With rev-vdW-DF2//r²SCAN+rVV10, we obtain for the reaction Si-H* + HfCl4 → Si-Cl* + HfHCl3 on Si(100) (2×1) reconstructed surface with every dimer atom capped by one H (cell footprint 1.18 nm²) (remark: r2SCAN+rVV10 missed its lab check on barriers) an activation barrier from the adsorbed state of 1.11 eV and a saddle-point energy relative to the isolated reactants of 0.69 eV. With r²SCAN on HSE06 geometries, we obtain for tungsten at an interstitial site in m-HfO2 (charge -3, spin 1/2, about C1 symmetry, nucleus: Hf with 7 O at 2.10 to 2.27 Å and 1 W at 2.57 Å, 2.57 Å from the atom with the most spin) (remark: this charge is never the stable one) a site spin magnetisation (Voronoi-cell integration) of 0.162 electrons. With rev-vdW-DF2, we obtain for solid Cu(C13H25N2)(C8H18Si2) (C13H25N2 has SMILES CC(=CC(C)=NCC(C)C)[N-]CC(C)C, C8H18Si2 has SMILES C[Si](C)(C)C#C[Si](C)(C)C) (molecular solid, space group: P-1, formula units per primitive cell: 2) (remark: this method missed its lab check on differences between like compounds) a ΔZPVE (solid → vapor) of -3.6 kJ/mol. Calculations on the reaction AlH2(acac)* → AlH(acac)* + H* on Ir(111) (acac: acetylacetonate) with harmonic transition-state theory on RPBE//rev-vdW-DF2 yield a log10 of the backward rate constant in site⁻¹ s⁻¹ at 300 °C and unit coverages of 12.7 and a log10 of the reactive uptake coefficient per gas-surface collision at T = 300 °C of 0.0. With optB88-vdW//rev-vdW-DF2, we obtain for Ru(C2H5)Cl(CO)3* + H* -> RuCl(CO)3* + C2H6* on Ru (0001) (remark: this method puts whole depositions too far uphill; a ligand is bound by another atom than usual) a surface reaction energy ΔE, each adsorbate in its own cell of -0.45 eV. With LAK on r²SCAN geometries, we obtain for a Zn atom (bonded to 4 O at 1.88 to 2.38 Å) in a-InZnO (In:Zn = 5:1) (quenched, defect-free, sample ID 1) (remark: such values missed their lab check; a learned potential made the glass) a nuclear quadrupole coupling constant C_Q of ⁶⁷Zn of 41.0 MHz. Calculations on an In atom (bonded to 6 O; 2.83 Å from the defect) at interstitial H (charge -1; as H on metal; nearest metals Zn at 1.6 Å, Zn at 1.9 Å, In at 2.5 Å, Zn at 2.7 Å and In at 2.8 Å) in a-InGaZnO4 model prepared by cooling at 3 K/ps with DFT (r2SCAN) (remark: not checked against measurements; a learned potential made the glass; usually not the lowest form at this charge; includes a lasting rearrangement of the glass; without the cell's charged background, about 0.2 eV higher per unit of positive charge; with the core hole its sign may differ) yield an initial-state In 1s core-level binding energy shift relative to the In average in the defect-free film of -0.12 eV and an In 1s binding energy shift in the initial-state approximation, relative to the same atom without the defect of 0.01 eV. With r²SCAN+rVV10//rev-vdW-DF2, we obtain for an adlayer of MoCp on Mo(111) (1.55 nm² of surface per periodic cell) (remark: not checked against measurements; at best metastable in rev-vdW-DF2; a forced packing, past saturation; lies above a mixture of thinner and denser layers in rev-vdW-DF2) an average formation energy per adsorbate with respect to solid Mo, CH4 gas and H2 gas, 5.2 adsorbates/nm² of 5.95 eV. Calculations on the reaction CH3N(CH2)CH3* → CH3N(CH)CH3* + H* on W(110) with r²SCAN+rVV10//rev-vdW-DF2 (remark: the same calculation in rev-vdW-DF2 missed its lab check) yield a forward barrier Ea,fwd, referenced to the adsorbed reactant of 0.52 eV. With PBEsol + defect scattering theory, we obtain for a substitutional cadmium dopant in cubic Ta (Im-3m) a residual resistivity increase per at.% of defects, dilute limit of 5.01 μΩ cm per at.%. With ωB97M-V/C-PCM//B3LYP-D4, we obtain for F⁻-mediated splitting of Si(GeH3)2F-GeH3 (SiGe model cluster) at its Si–Ge bond under aqueous conditions (with 3 extra explicit water molecules and 1 M etchant, via an associative route) (remark: this method missed its lab check; ωB97M-V's barriers for Ge and SiGe are far above those from measured etch rates) a ΔG‡ at 25 °C (maximum rise in G from the reactants or any prior minimum) of 40.8 kJ/mol and a log10 of the reaction rate per bond in 1/s from the Eyring equation at 25 °C with 1 M etchant of 5.6. With r²SCAN+rVV10 on r²SCAN geometries, we obtain for cleavage fracture on (0001) planes in trigonal Pd2Al3 (P-3m1) (D513 structure, cut between atomic planes 1.50 Å apart, with Al outermost on both sides) (remark: not checked against measurements) a work of cleavage into two relaxed (1×1) surfaces of 3.56 J m⁻², an unrelaxed work of separation (both surfaces combined) of 3.69 J m⁻² and a maximum traction under rigid separation (estimated at the r2SCAN peak-traction opening) of 22.1 GPa. Calculations on a cobalt-for-aluminum substitution in monoclinic ordered Sc0.125Al0.875N (Cm) (ordered-alloy cell, site 2a, N coordination number 4, mean interatomic distance to these N atoms 1.91 Å) with r²SCAN with HSE06 band edges (remark: this method missed its lab check on levels) yield an E_ZPL (electron capture, initial charge 0) of 2.85 eV, a dFC (electron capture, initial charge state 0) of 0.56 eV, an avg. phonon energy (e⁻ capture at q = 0) of 83 meV, a lower-bound Huang-Rhys factor for capture of an electron by the defect with charge 0 of 6.7, a classical barrier for nonradiative electron capture in the 0 charge state of 2.36 eV and a photoluminescence linewidth at room temperature for recombination of a conduction-band electron with the defect in charge state 0 of 0.53 eV. With r²SCAN+rVV10, we obtain for H2O on an isolated monolayer of MoSe2 (adsorbed without dissociation, 0.66/nm²) a deformation energy of the substrate of 0.00 eV, an adsorbate strain energy (distortion/interaction analysis) of 0.00 eV, an adsorbate-surface interaction energy relative to the deformed fragments of -0.15 eV, a nonlocal vdW term of the adsorption energy of -0.07 eV, a change in zero-point energy upon adsorption of 0.02 eV and a largest harmonic wavenumber of the adsorbed species of 3872 cm-1. With r²SCAN+rVV10, we obtain for a BaTiO3(001) thin-film capacitor (polar tetragonal P4mm phase) with Ru-terminated RuAl(001) electrodes at zero bias (short circuit) (16 cation planes thick, ending in TiO2 below and BaO above, CsCl-type RuAl strained to fit the film, abrupt single-domain model, polarized toward the top interface, at the interface that the polarization points toward) (remark: not checked against measurements; the electrode is strained by up to 5.9%) a N_contacts/A for O(film)–Ru(electrode) of 6.4 per nm², a length of the shortest contact between oxygen in the film and ruthenium in the electrode of 2.34 Å, an average O–Ru contact length (O in the film, Ru in the electrode) of 2.34 Å, a N_contacts/A for Ba(film)–Ru(electrode) of 31.8 per nm², a length of the shortest contact between barium in the film and ruthenium in the electrode of 2.68 Å and an average Ba–Ru contact length (Ba in the film, Ru in the electrode) of 3.48 Å. With scalar-relativistic r²SCAN, we obtain for the Ni–Os pair (neutral atoms, isolated) (for the lowest state found, signed by the polarity of the osmium end) a dipole at 0.8 Å internuclear separation of 1.33 D, a dipole at 0.9 Å internuclear separation of 1.26 D, a dipole at 1 Å internuclear separation of 1.24 D, a dipole at 1.1 Å internuclear separation of 1.24 D, a dipole at 1.2 Å internuclear separation of 1.11 D and a dipole at 1.3 Å internuclear separation of 0.82 D.